Simulation summary

When a sheet of YCl3 in C2/m (2 layers) is calculated with vdW-DF-cx, the ionisation energy is 8.23 eV.
We ran r2SCAN meta-GGA on a sheet of Hf3SeS5 and found that its ionisation energy is 6.47 eV.
We ran PBE+U+D3(BJ) on Cu₂F₅Na₃(110) in I4/mmm (7.1 Å slab) and found that its ionisation energy is 3.49 eV.
We ran DFT (PBEsol) on a (010) film of HZO (t_film ≈ 7 Å, surface ∥ parent {100}_tet, Se replacing the outermost O) and found that its ionisation energy is 4.49 eV.